{"compound": "amorphous Ga-Zn oxide (Ga:Zn = 2:1)", "system": "Zn atom (with a share of the trapped electrons; neighbours O at 2.01, 2.01 and 2.23 Å; nearest metal Ga at 2.49 Å; 1.6 Å from the defect) at an O vacancy (charge 0; the missing O was bonded to 2 Ga and 1 Zn; nearest metals Zn at 1.6 Å, Ga at 1.7 Å, Ga at 2.4 Å, Ga at 3.1 Å and Ga at 3.2 Å)", "method": "r2SCAN ΔSCF", "remark": "not checked against measurements; a learned potential made the glass", "EB(Zn 2p) − ⟨EB(Zn 2p, defect-free film)⟩ [eV]": 0.32}
{"compound": "alpha-cristobalite SiO2 (101) surface carrying 4.9 × 10¹⁴ single silanols/cm²", "system": "band of the bend of OH bonded to In (mixed with the torsion of OH bonded to Si; the higher in wavenumber of 2 such; one mode per cell) at the reacting site after the step In-O-H* + HfCl4 → In-O-HfCl3* + HCl (earlier: InMe3 binds at O-H and loses Me as CH4, then H2O replaces the grafted group's Me with OH, releasing CH4 (twice)), 1.6 nm² per periodic cell", "method": "r2SCAN+rVV10", "remark": "not checked against measurements; the product may have lower forms", "IR intensity per cell with the field normal to the surface [km/mol]": 18}